Calculated properties

compound	space group	system	functional	remark	result
RbK₂Cu₃P₂	R-3m, #166	-	GGA-PBEsol	doubtful	electron effective mass 0.39 m_0
C₄H₅BrN₂O	P-1, #2	at 2 GPa	r²SCAN+D3(BJ)	-	a-axis lattice constant 6.201 Å; lattice constant b 6.780 Å; lattice parameter c 6.821 Å; mass density 2.344 g/cm3; average distance from each atom to its closest neighbor 1.225 Å; minimum distance from H to its nearest neighbors 1.007 Å
Y₃Pt₂Au₃	P-62m, #189	-	r2SCAN meta-GGA	-	volume per atom 21 Å³/atom
In₃BiTe₂	I4/mmm, #139	-	r2SCAN meta-GGA	-	volume per atom 30 Å³/atom
In2W3O12	Pbcn	-	DD-RSH-CAM	-	calculated lowest direct bandgap 8.663 eV
La₂FeIr₄Ga₃	P-4m2, #115	-	PET-OMat-S (machine-learned potential)	not the ground state	GH 34.44 GPa; E_VRH 94.96 GPa; C11 171.1 GPa; C12 97.35 GPa; C13 114.6 GPa; C33 184.0 GPa
AgBiS2	R3m	-	evGW@r²SCAN	-	calculated lowest direct bandgap 2.586 eV
CaCr2In4	I4/mmm	-	r2SCAN meta-GGA	not the ground state	K0 53 GPa
SrAuGe₂	Cmcm, #63	-	GGA-PBEsol	-	volume per atom 23 Å³/atom
SrIrNi	Imma, #74	-	HSE12s+SOC	-	N(E) within ~0.2 eV of EF 0.456 states/eV per atom
Nb₃TaC₃	R3m, #160	-	MACE-MPA-0 (machine-learned potential)	without LO-TO splitting	highest phonon wavenumber at q = 0 (without LO–TO splitting) 624 1/cm
HfZr	P-6m2, #187	(0001) in-plane biaxial strain of +3%, no out-of-plane cell relaxation	GGA-PBEsol	-	lowest q = 0 optical phonon frequency ν_opt (minus sign if imaginary) 84.94 1/cm